silanol-terminated SiO₂ (α-cristobalite, (101) face) with 4.9 single ≡Si–OH sites per nm², C atom (in C5HCuF6O2; bonded to 3 F and C; one of 2 alike) of the adsorbed product of the step O-H* + Cu(hfac)2 → O-Cu(hfac)* + Hhfac, at a coverage of 0.61/nm² by r2SCAN ΔSCF on r2SCAN+rVV10 geometries (remark: its lab check passed, but had no case like this; the product may have lower forms) => C 1s binding energy (referenced to the vacuum level of the adsorbate-free surface, calibrated to one measured line) 298.52 eV
bare NiSi(010), in the setting Pnma, whose b is the shortest axis, C atom (bonded to N and 3 C; C-N 1.49 Å, C-C 1.53 Å) of intact adsorbed SiH2(NHtBu)2, coverage 0.44 per nm² by RPBE ΔSCF on r2SCAN+rVV10 geometries (remark: its lab check passed, but had no case like this; the thin slab distorts; the surface is metastable, as it has a lower form) => C 1s binding energy (referenced to the Fermi level, calibrated to one measured line) 286.51 eV
OH-terminated AlN(0001) with H₂O replacing OH on one in four of the top Al atoms, C atom (in C8H26HfN4; bonded to 3 H and N; one of 8 alike) of reacted Hf(NMe2)4 (turned into C8H26HfN4 (with H2 from the slab, on O)), at a coverage of 1.00/nm² by HSE06 ΔSCF on r2SCAN+rVV10 geometries (remark: its lab check passed, but had no case like this; the slab has an unscreened polarization field; the surface is metastable, as it has a lower form; the slab's own field lowers the top's lines by roughly 0.55 eV against the substrate's; other products may be lower) => C 1s binding energy (referenced to the vacuum level of the adsorbate-free surface, calibrated to one measured line) 291.64 eV
clean Ir(111), C atom (in C10H9Co2O4; bonded to 2 C and 2 Co) of reacted dicobalt hexacarbonyl tert-butylacetylene (split into C10H9Co2O4 (on Ir), 2 × CO (on Ir) and H (on Ir)), at a coverage of 0.63/nm² by PBEsol ΔSCF on r2SCAN+rVV10 geometries (remark: its lab check passed, but had no case like this; other products may be lower) => C 1s binding energy (referenced to the Fermi level, calibrated to one measured line) 283.70 eV
fluorinated monoclinic HfO₂(001) with 7.6 × 10¹⁴ bridging F atoms/cm², C atom (bonded to 3 H and C; one of 2 alike) of intact adsorbed Ru(EtCp)2, at a coverage of 0.95/nm² by PBEsol ΔSCF on r2SCAN+rVV10 geometries (remark: its lab check passed, but had no case like this; one of several forms of this termination; the surface is metastable, as it has a lower form) => C 1s binding energy (referenced to the vacuum level of the adsorbate-free surface, calibrated to one measured line) 289.86 eV
bare (112̄0) face of 4H-SiC, C atom (bonded to H and 2 C; one of 2 alike) of intact adsorbed pyridine, at a coverage of 0.93/nm² by PBEsol ΔSCF on r2SCAN+rVV10 geometries => C 1s binding energy (referenced to the vacuum level of the adsorbate-free surface, calibrated to one measured line) 289.31 eV, EB(C 1s) − EB(substrate C 1s) 1.21 eV
clean Pd(111), C atom (in C6H14NSi; bonded to 3 H and C; one of 4 alike) of reacted SiH3(NiPr2) (split into C6H14NSi (on Pd) and 3 × H (on Pd)), at a coverage of 0.95/nm² by RPBE ΔSCF on r2SCAN+rVV10 geometries (remark: its lab check passed, but had no case like this; other products may be lower; the hole is probably overscreened in this small cell) => C 1s binding energy (referenced to the Fermi level, calibrated to one measured line) 284.59 eV
clean W(110), C atom (bonded to 3 H and C; one of 4 alike) of intact adsorbed Hf(NEtMe)4, at a coverage of 0.67/nm² by PBEsol ΔSCF on r2SCAN+rVV10 geometries (remark: its lab check passed, but had no case like this; the hole is probably overscreened in this small cell; a charge-transfer final state, so the main line may lie higher) => C 1s binding energy (referenced to the Fermi level, calibrated to one measured line) 285.34 eV
fluorinated wurtzite ZnO(10-10), with 11.9 F per nm², C atom (bonded to H and 2 O) of intact adsorbed HCOOH, coverage 0.75 per nm² by PBEsol ΔSCF on r2SCAN+rVV10 geometries (remark: its lab check passed, but had no case like this; the surface is metastable, as it has a lower form; at best metastable, as a reacted form is lower; less sure, as electrons probably drifted into a level that the hole pulls down) => C 1s binding energy (referenced to the vacuum level of the adsorbate-free surface, calibrated to one measured line) 295.34 eV
β-Si3N4(0001) with 6.0 NH2 and 6.0 NH per nm², C atom (in a molecule with no bond to the surface; bonded to 3 H and C; one of 4 alike) of intact adsorbed Zr(NEtMe)4, coverage 0.67 per nm² by PBEsol ΔSCF on r2SCAN+rVV10 geometries (remark: its lab check passed, but had no case like this) => C 1s binding energy (referenced to the vacuum level of the adsorbate-free surface, calibrated to one measured line) 289.26 eV
bare β-Ga2O3(010), C atom (in C4F5; bonded to F and 2 C, and to Ga of the surface) of reacted hexafluorobutadiene (split into F (on Ga) and C4F5 (on Ga and O)), coverage 0.73 per nm² by PBEsol ΔSCF on r2SCAN+rVV10 geometries (remark: its lab check passed, but had no case like this; the surface is metastable, as it has a lower form; other products may be lower) => C 1s binding energy (referenced to the vacuum level of the adsorbate-free surface, calibrated to one measured line) 292.60 eV
clean Cu(111), C atom (bonded to 3 H and N; one of 8 alike) of intact adsorbed Ti(NMe2)4, at a coverage of 0.67/nm² by PBEsol ΔSCF on r2SCAN+rVV10 geometries (remark: its lab check passed, but had no case like this) => C 1s binding energy (referenced to the Fermi level, calibrated to one measured line) 285.59 eV
bare Al(111), C atom (bonded to 2 H, O and C; one of 4 alike) of intact adsorbed Si(OEt)4, coverage 0.91 per nm² by r2SCAN ΔSCF on r2SCAN+rVV10 geometries (remark: its lab check passed, but had no case like this; the hole is probably overscreened in this small cell) => C 1s binding energy (referenced to the Fermi level, calibrated to one measured line) 287.60 eV
hydroxylated α-Al₂O₃(0001) (15.3 bridging OH/nm²), C atom (in a molecule with no bond to the surface; bonded to 3 H and C; one of 4 alike) of intact adsorbed SiH2(NEt2)2, at a coverage of 0.73/nm² by PBEsol ΔSCF on r2SCAN+rVV10 geometries (remark: its lab check passed, but had no case like this) => C 1s binding energy (referenced to the vacuum level of the adsorbate-free surface, calibrated to one measured line) 289.22 eV
clean Co(0001), C atom (bonded to 2 H and 2 C) of intact adsorbed EtCOOH, at a coverage of 1.19/nm² by PBEsol ΔSCF on r2SCAN+rVV10 geometries (remark: its lab check passed, but had no case like this; the hole is probably overscreened in this small cell; a charge-transfer final state, so the main line may lie higher) => C 1s binding energy (referenced to the Fermi level, calibrated to one measured line) 286.00 eV
bare Ru(0001), C atom (bonded to H, 2 C and Mo, and to Ru of the surface; C-C 1.43 Å, C-Mo 2.38 Å, C-surface Ru 2.49 Å) of intact adsorbed Mo(C6H6)2, coverage 0.99 per nm² by PBEsol ΔSCF on r2SCAN+rVV10 geometries (remark: its lab check passed, but had no case like this; partly dissociated, with a bond stretched by over 18%; at best metastable, as a reacted form is lower) => C 1s binding energy (referenced to the Fermi level, calibrated to one measured line) 284.69 eV
Si(100)-(2×1), with one OH and one H on each dimer, and every OH on the same side of the row, C atom (in C6H18N3Sn; bonded to 3 H and N; one of 6 alike) of the adsorbed product of the step O-H* + Sn(NMe2)4 → O-Sn(NMe2)3* + HNMe2, coverage 0.85 per nm² by r2SCAN ΔSCF on r2SCAN+rVV10 geometries (remark: its lab check passed, but had no case like this; the surface is metastable, as it has a lower form; the product may have lower forms) => C 1s binding energy (referenced to the vacuum level of the adsorbate-free surface, calibrated to one measured line) 290.64 eV
hydroxylated anatase TiO₂ (001) facet with 4.7 singly coordinated OH groups per nm², C atom (in C5H9N2, which has no bond to the surface; bonded to H, C and N; one of 2 alike) of reacted 1,3-dimethylimidazol-2-ylidene (turned into C5H9N2 (with H from the slab, with no bond to the surface)), at a coverage of 0.78/nm² by PBEsol ΔSCF on r2SCAN+rVV10 geometries (remark: the real surface's full reconstruction is left out; other products may be lower) => C 1s binding energy (referenced to the vacuum level of the adsorbate-free surface, calibrated to one measured line) 292.38 eV
clean, symmetrically dimerized (2×1) diamond(100) surface, surface C atom (bonded to H and 3 C; 0.1 Å above the adsorbate-free surface's top heavy atom) beside reacted H2O (split into OH (on C) and H (on C)), at a coverage of 0.99/nm² by PBEsol ΔSCF on r2SCAN+rVV10 geometries (remark: other products may be lower) => C 1s binding energy (referenced to the vacuum level of the adsorbate-free surface, calibrated to one measured line) 290.54 eV, EB(C 1s) − EB(substrate C 1s) -0.52 eV
bare MgO(100), C atom (in C5HF6O2; bonded to O and 2 C; one of 2 alike) of reacted hexafluoroacetylacetone (enol) (split into C5HF6O2 (on Mg) and H (on O)), coverage 0.71 per nm² by HSE06 ΔSCF on r2SCAN+rVV10 geometries (remark: its lab check passed, but had no case like this; other products may be lower; less sure, as electrons probably drifted into a level that the hole pulls down) => C 1s binding energy (referenced to the vacuum level of the adsorbate-free surface, calibrated to one measured line) 292.50 eV
bare Ta(110), C atom (in C3H7O; bonded to 3 H and C; one of 2 alike) of reacted iPrOH (split into C3H7O (on Ta) and H (on Ta)), coverage 0.81 per nm² by PBEsol ΔSCF on r2SCAN+rVV10 geometries (remark: other products may be lower) => C 1s binding energy (referenced to the Fermi level, calibrated to one measured line) 284.81 eV
hydroxylated monoclinic ZrO₂ (001) facet with 7.5 μ-OH groups per nm², C atom (in C9H24N3Zr; bonded to 3 H and C; one of 3 alike) of the adsorbed product of the step O-H* + Zr(NEtMe)4 → O-Zr(NEtMe)3* + HNEtMe, at a coverage of 0.93/nm² by HSE06 ΔSCF on r2SCAN+rVV10 geometries (remark: its lab check passed, but had no case like this; the product may have lower forms) => C 1s binding energy (referenced to the vacuum level of the adsorbate-free surface, calibrated to one measured line) 289.66 eV
clean Mo(110), C atom (bonded to 3 H and Pt, and to Mo of the surface; one of 2 alike) of intact adsorbed Pt(MeCp)Me3, at a coverage of 0.89/nm² by r2SCAN ΔSCF on r2SCAN+rVV10 geometries (remark: its lab check passed, but had no case like this; partly dissociated, with a bond stretched by over 18%) => C 1s binding energy (referenced to the Fermi level, calibrated to one measured line) 284.01 eV
clean GaN(101̄0) surface, C atom (in C2H5Al; bonded to 3 H and C) of reacted AlEt3 (split into C2H5Al (on Ga and N) and 2 × C2H5 (on Ga)), at a coverage of 1.01/nm² by r2SCAN ΔSCF on r2SCAN+rVV10 geometries (remark: its lab check passed, but had no case like this; other products may be lower) => C 1s binding energy (referenced to the vacuum level of the adsorbate-free surface, calibrated to one measured line) 290.14 eV